CdTeMoO6 (P-421m), sheet, 1 layer
functional: TPSS
ionisation energy: 8.11 eV

Ga2SeS (Cm), sheet, 2 layers
functional: PBE+D3
remark: doubtful
ionisation energy: 5.47 eV

BAl<sub>2</sub>P<sub>2</sub>As(100) slab (Imm2), film thickness 3.7 Å
functional: PBE0@PBE
ionisation energy: 6.57 eV

indium gallium nitride InGaN<sub>2</sub> (R3m), (11-20) facet, film thickness 8.5 Å
functional: DFT (r2SCAN)
ionisation energy: 5.43 eV

aluminum arsenide AlAs, (110) facet, film thickness 22.3 Å
functional: DFT-PBE
ionisation energy: 5.31 eV
observed: AlAs (F-43m): ionisation energy = 6 eV

indium gallium aluminum phosphide In<sub>2</sub>GaAl<sub>2</sub>P<sub>5</sub> (Cm), (010) facet, film thickness 8.0 Å
functional: DFT-PBE
ionisation energy: 5.48 eV

indium gallium selenide In<sub>5</sub>GaSe<sub>6</sub> (Cm), sheet, 1-layer-thick film
functional: HSE06@PBE
remark: doubtful
ionisation energy: 6.33 eV

Zn<sub>5</sub>S<sub>4</sub>Te(100) slab (I-4m2), film thickness 5.9 Å
functional: r2SCAN+D3(BJ)
ionisation energy: 5.19 eV

tungsten molybdenum selenide WMoSe<sub>4</sub> (Pmma), sheet, 1-layer-thick film
functional: PBE+D3(BJ)
ionisation energy: 5.17 eV

4H-SiC (P63mc), (10-10) surface, 5.3 Å film, hydrogen-capped
functional: PBE0@PBE
ionisation energy: 6.09 eV

Sb<sub>4</sub>S<sub>3</sub>SeTe<sub>2</sub>, sheet
functional: PW91
remark: doubtful
ionisation energy: 5.06 eV

SnGeSeO3, sheet
functional: DFT-PBEsol
ionisation energy: 6.71 eV

thallium aluminum bromide TlAlBr<sub>4</sub> (C2/m), sheet, 2 layers thick
functional: DFT (LDA)
ionisation energy: 6.70 eV

scandium indium oxide ScInO<sub>3</sub> (R-3), (0001) facet, film thickness 4.8 Å
functional: DFT-PBEsol
ionisation energy: 5.45 eV

BN, sheet
functional: DFT (r2SCAN)
ionisation energy: 6.06 eV

lithium silver rhenium iodide LiAgReI<sub>6</sub> (R3), sheet, 1-layer-thick film
functional: DFT (LDA)
ionisation energy: 5.80 eV

titanium tin sulfide TiSn<sub>4</sub>S<sub>10</sub> (C2/m), sheet, 1-layer-thick film
functional: DFT (LDA)
ionisation energy: 6.61 eV

hafnium tin molybdenum sulfide HfSnMoS<sub>6</sub>, Ga<sub>Sn</sub> in a sheet, 1 in every 4 substituted
functional: DFT-PBEsol
remark: doubtful
ionisation energy: 5.56 eV

Sc<sub>2</sub>CSe(11-20) slab (R3m), film thickness 7.6 Å
functional: DFT-PBE
ionisation energy: 3.90 eV

BiSbSeTe<sub>2</sub> (R3m), sheet, 3 layers thick
functional: DFT (LDA)
remark: doubtful
ionisation energy: 5.13 eV

In2SeS (Pmn21), (100) surface, 8.2 Å film
functional: DFT-PBEsol
ionisation energy: 5.72 eV

lead tin oxide PbSnO<sub>2</sub> (P4mm), sheet, 1-layer-thick film
functional: rev-vdW-DF2
remark: doubtful
ionisation energy: 5.81 eV

Bi2TeSSe, freestanding sheet
functional: PBEsol+D3(BJ)
remark: doubtful
ionisation energy: 5.93 eV

Hf<sub>3</sub>TeSe<sub>2</sub>S<sub>3</sub>, sheet
functional: DFT-PBEsol
ionisation energy: 5.52 eV